| crystal | symmetry | system | functional | remark | result | lab value |
|---|---|---|---|---|---|---|
| In2PbFeCl6 | R-3 | uniaxial [11-20] strain of -2.4% | DFT (r2SCAN) | - | net magnetic moment 0.40 μB per atom | - |
| CaScSb2 | I4/mmm | (001)-plane biaxial strain: +2.4% | r2SCAN+rVV10 | doubtful | energy relative to the unstrained cell 8.734 meV/atom | - |
| FePd6Ru | P4/mmm | - | PBEsol+SOC | doubtful | density of states within about 0.2 eV of the Fermi level 1.146 states/eV per atom; largest spin moment on one atom 3.244 μB; largest orbital moment on one atom, in size 0.072 μB | - |
| ordered Hf0.5Ti0.5ZrO | Cm | - | DFT (r2SCAN) | - | density 8.175 g/cm³; mean distance to the nearest neighbour 2.237 Å; lattice constant a 10.20 Å; lattice constant b 6.370 Å; lattice constant c 7.498 Å; β of the conventional cell 132.7 ° | - |
| Cu2Li2MoO4 | C2/m | - | DFT (r2SCAN) | doubtful | density of states within about 0.2 eV of the Fermi level 0.248 states/eV per atom | - |
| LaGe3 | P63/mmc | - | PET-OMat-S (machine-learned potential) | - | shear modulus (Hill average) 27.67 GPa; Young's modulus (Hill average) 71.26 GPa; elastic constant C11 117.0 GPa; elastic constant C12 34.34 GPa; elastic constant C13 32.25 GPa; elastic constant C33 80.31 GPa | - |
| Mg2Cu3SbO6 | R-3c | (10-10)-plane biaxial strain: -2.4% | DFT (PBEsol) | - | energy relative to the unstrained cell 15.80 meV/atom; mean in-plane stress, positive in tension -8.473 GPa | - |
| nickel disilicide | Fm-3m | (001)-plane biaxial strain: +1.5% | DFT (r2SCAN) | - | density 4.850 g/cm³; mean distance to the nearest neighbour 2.338 Å; shortest distance from Ni to its first shell of neighbours 2.338 Å; longest distance from Ni to its first shell of neighbours 2.338 Å; strain normal to the (001) plane -2.126 % | unstrained NiSi2 (cubic, Fm-3m): density = 4.83 g/cm³ (298 K) |
| Ti2TaMoC3 | P-1 | P-1 order with 60% unlike pairs | PET-MAD-S 1.6 (machine-learned potential) | - | volume 11.8 Å³ per atom | - |
| Zr2Al3 | Fdd2 | (001)-plane biaxial strain: -1% | DFT (PBEsol) | - | volume 18.1 Å³ per atom | - |
| Ta6PdPt | Pm-3 | uniaxial [111] strain of +1.6% | HSE03 | - | theoretical band gap 0.00 eV | - |
| ordered Cs1.5K0.5AgAs | Pm | - | hybrid DFT (HSE06) | - | bulk modulus 17 GPa | - |